First-principles data

Compound  Space group  Case  Theory  Remark  Result  lab value
Nb3Zn2In  P4/mmm  -  MACE-MPA-0 (machine-learned potential)  -  bulk modulus 151 GPa  -
Zr3Pd4Bi4  I-42m  -  LDA  -  volume 23.5 Å³ per atom  -
cubic Ba2BiO6Ta  Fm-3m, no. 225  -  r2SCAN  -  lowest optical phonon at the zone centre (negative if imaginary) -127.2 cm⁻¹  -
palladium tin sulfide (PdSnS3)  C2/m, no. 12  -  r2SCAN+rVV10  -  mean electron effective mass 0.41 electron masses  -
BrCl5Rb2Te  Cm, no. 8  -  r2SCAN  -  formation energy -1.46 eV per atom  -
intermetallic Nb2Zn  P4/nmm, no. 129  -  r2SCAN+SOC  -  density of states within about 0.2 eV of the Fermi level 0.876 states/eV per atom  -
intermetallic SrPdAg4  F-43m, no. 216  -  r2SCAN+SOC  -  calculated band gap 0.00 eV  -
SrPdH6  R-3m  -0.75% uniaxial strain along [0001]  WC  -  volume 9.7 Å³ per atom  -
scandium sulfide (Sc2S3)  R-3c, no. 167  -  PBEsol  -  formation energy -1.92 eV per atom  Sc2S3 (Fddd): formation enthalpy = -1171.5 kJ/mol (298 K)
Ca2GeS3  P-3m1  -  r2SCAN  -  volume 22.3 Å³ per atom  -
Hf2S2Se4Zr  C2/m, no. 12  -  rev-vdW-DF2  -  formation energy -1.50 eV per atom  -
BaYLiAg  I4/mmm  -  SCAN+rVV10  -  volume 28.9 Å³ per atom  -
indium gallium phosphide (InGa2P3)  Cmc21, no. 36  -  r2SCAN  -  lowest optical phonon at the zone centre (negative if imaginary) 55.72 cm⁻¹; mean lattice thermal conductivity at 300 K 47.77 W/(m K); mean lattice thermal conductivity at 300 K with a single isotope of each element 49.27 W/(m K)  -
Fe2H2OS2Sr2  I4/mmm, no. 139  at the lattice parameters of Sr2Fe2OS2F2  HSE06  doubtful  calculated band gap 1.76 eV  -
barium silver gold fluoride (BaAgAuF6)  C2, no. 5  -  HSE06  doubtful: this method may have relaxed the cell to another structure than the given one  lowest optical phonon at the zone centre (negative if imaginary) 32.49 cm⁻¹  -
TaMoSi2As2  P4mm  -  PET-OMAD-S (machine-learned potential)  -  volume 15.4 Å³ per atom  -
intermetallic YZnGa5  P4/mmm, no. 123  -  r2SCAN+SOC  -  formation energy -0.26 eV per atom  -
LiTiRhPb  F-43m  -  PBEsol  -  volume 15.8 Å³ per atom  -
Cu2CdSnS2Te2  C2  -  r2SCAN  doubtful: the gap is so narrow that the bands may be inverted  hole mass (harmonic mean over directions) 0.396 m_e  -
silver hafnium tungsten oxide (Ag2HfWO6)  R-3, no. 148  -  PBEsol  -  volume 12.1 Å³ per atom  -
In2Al3As5  I-4m2  -  r2SCAN  -  calculated smallest direct gap 1.408 eV  -
intermetallic Au3Ag2  C2/m, no. 12  -  LDA  doubtful: it includes the strain energy of another functional's geometry  formation energy -0.02 eV per atom  -
cesium bismuth sulfide (CsBiS2)  R-3m, no. 166  -  WC  -  mean electron effective mass 0.23 electron masses  -
C2HgN2Te2  P21/c  -  r2SCAN+D3(BJ)  doubtful: it relaxed to a cell whose proportions differ from the given one's by over 8%  volume 25.5 Å³ per atom  -